Computed values

## an isolated pair of neutral Ti and Xe atoms, lowest electronic state found, relative to the separate atoms
scalar-relativistic ωB97M-V results
remark: not checked against measurements
interaction energy (2 Å apart): 5.347 eV
interaction energy (2.2 Å apart): 2.726 eV
interaction energy (2.4 Å apart): 1.472 eV
interaction energy (2.6 Å apart): 0.869 eV
interaction energy (2.8 Å apart): 0.560 eV
interaction energy (3 Å apart): 0.375 eV

## an isolated pair of neutral Sr and Mo atoms, lowest electronic state found, relative to the separate atoms
scalar-relativistic PBE0 results
remark: not checked against measurements; the basis may hold a barely bound electron too tightly
interaction energy (0.35 Å apart): 6574.6 eV

## two-atom system of uncharged Na and Ga in free space, lowest electronic state found, relative to the separate atoms
scalar-relativistic PBE0 results
remark: not checked against measurements
interaction energy (0.15 Å apart): 11351.4 eV
interaction energy (0.2 Å apart): 6525.6 eV
interaction energy (0.25 Å apart): 4169.0 eV
interaction energy (0.3 Å apart): 2731.8 eV
interaction energy (0.35 Å apart): 1846.8 eV
interaction energy (0.4 Å apart): 1289.8 eV

## an isolated pair of neutral Zr and Xe atoms, lowest electronic state found, relative to the separate atoms
scalar-relativistic r2SCAN results
remark: not checked against measurements
interaction energy (0.8 Å apart): 634.2 eV
interaction energy (0.9 Å apart): 408.9 eV
interaction energy (1 Å apart): 275.0 eV

## two-atom system of uncharged V and Cd in free space, lowest electronic state found, relative to the separate atoms
scalar-relativistic MP2 results
remark: not checked against measurements
interaction energy (1.3 Å apart): 40.81 eV
interaction energy (1.4 Å apart): 27.85 eV
interaction energy (1.5 Å apart): 18.96 eV
interaction energy (1.6 Å apart): 12.96 eV
interaction energy (1.8 Å apart): 6.034 eV
interaction energy (2 Å apart): 2.581 eV

## two-atom system of uncharged Al and Mo in free space, lowest electronic state found, relative to the separate atoms
scalar-relativistic Hartree-Fock results
remark: not checked against measurements
interaction energy (1.8 Å apart): 5.427 eV
interaction energy (2 Å apart): 2.599 eV
interaction energy (2.2 Å apart): 1.122 eV
interaction energy (2.4 Å apart): 0.384 eV

## two-atom system of uncharged Mg and Pd in free space, lowest electronic state found, relative to the separate atoms
scalar-relativistic LDA results
remark: not checked against measurements
interaction energy (0.5 Å apart): 1057.2 eV
interaction energy (0.6 Å apart): 598.5 eV
interaction energy (0.7 Å apart): 358.9 eV
interaction energy (0.8 Å apart): 224.5 eV
interaction energy (0.9 Å apart): 143.1 eV
interaction energy (1 Å apart): 91.18 eV

## two-atom system of uncharged Ni and Ru in free space, lowest electronic state found, relative to the separate atoms
scalar-relativistic CCSD(T) results
remark: not checked against measurements; less sure, as one determinant describes the pair poorly
interaction energy (0.8 Å apart): 311.9 eV
interaction energy (0.9 Å apart): 184.0 eV
interaction energy (1 Å apart): 110.7 eV
interaction energy (1.2 Å apart): 39.84 eV
interaction energy (1.3 Å apart): 23.31 eV
interaction energy (2 Å apart): -2.106 eV

## two-atom system of uncharged Te and Hg in free space, lowest electronic state found, relative to the separate atoms
scalar-relativistic PBE0 results
remark: not checked against measurements
interaction energy (1.5 Å apart): 39.21 eV
interaction energy (1.6 Å apart): 25.36 eV
interaction energy (1.8 Å apart): 10.20 eV
interaction energy (2 Å apart): 3.615 eV
interaction energy (2.2 Å apart): 0.910 eV
interaction energy (2.4 Å apart): -0.021 eV

## an isolated pair of neutral K and Tc atoms, lowest electronic state found, relative to the separate atoms
scalar-relativistic PBE0 results
remark: not checked against measurements
interaction energy (0.6 Å apart): 841.2 eV
interaction energy (0.7 Å apart): 510.0 eV
interaction energy (0.8 Å apart): 308.0 eV
interaction energy (0.9 Å apart): 187.0 eV
interaction energy (1 Å apart): 118.2 eV
interaction energy (1.1 Å apart): 76.34 eV

## two-atom system of uncharged Ti and As in free space, lowest electronic state found, relative to the separate atoms
scalar-relativistic PBE0 results
remark: not checked against measurements
interaction energy (2 Å apart): -1.695 eV

## two-atom system of uncharged Al and Pt in free space, lowest electronic state found, relative to the separate atoms
scalar-relativistic Hartree-Fock results
remark: not checked against measurements; lacks spin-orbit coupling, which matters here
interaction energy (0.9 Å apart): 186.6 eV
interaction energy (1 Å apart): 118.5 eV
interaction energy (1.1 Å apart): 74.91 eV
interaction energy (1.2 Å apart): 47.01 eV
interaction energy (1.3 Å apart): 29.22 eV
interaction energy (1.4 Å apart): 17.78 eV

## an isolated pair of neutral Se and Pt atoms, lowest electronic state found, relative to the separate atoms
scalar-relativistic LDA results
remark: not checked against measurements
interaction energy (0.8 Å apart): 548.5 eV
interaction energy (0.9 Å apart): 336.5 eV
interaction energy (1 Å apart): 207.8 eV

## an isolated pair of neutral Mn and Xe atoms, lowest electronic state found, relative to the separate atoms
scalar-relativistic ωB97M-V results
remark: not checked against measurements
interaction energy (1.3 Å apart): 52.25 eV
interaction energy (1.4 Å apart): 35.84 eV
interaction energy (1.5 Å apart): 24.84 eV
interaction energy (1.6 Å apart): 17.45 eV
interaction energy (1.8 Å apart): 9.040 eV
interaction energy (2 Å apart): 4.741 eV

## two-atom system of uncharged Ru and Re in free space, lowest electronic state found, relative to the separate atoms
scalar-relativistic Hartree-Fock results
remark: not checked against measurements
interaction energy (0.35 Å apart): 10954.2 eV
interaction energy (0.4 Å apart): 7498.5 eV
interaction energy (0.45 Å apart): 5206.6 eV
interaction energy (0.5 Å apart): 3670.2 eV
interaction energy (0.6 Å apart): 1967.9 eV
interaction energy (0.7 Å apart): 1126.6 eV

## two-atom system of uncharged Li and Lu in free space, lowest electronic state found, relative to the separate atoms
scalar-relativistic r2SCAN results
remark: not checked against measurements
interaction energy (0.9 Å apart): 49.27 eV
interaction energy (1 Å apart): 32.27 eV
interaction energy (1.1 Å apart): 21.27 eV
interaction energy (1.2 Å apart): 14.15 eV
interaction energy (1.3 Å apart): 9.546 eV
interaction energy (1.4 Å apart): 6.543 eV